Computed values

HISS predicts that a near-interface O vacancy with 2 N substituted for 2 O beside it, for amorphous HfO2 on amorphous In2O3 (0.6 Å into the amorphous In2O3 from interface 1) (remark: one site in one model; shallow levels aren't counted; the defect moves or rebonds away from this site; includes a wider rearrangement of the stack; a more oxidized form may be more stable) has an energetically favored charge state with the Fermi level at the top of the valence band of amorphous In2O3 of 6 e.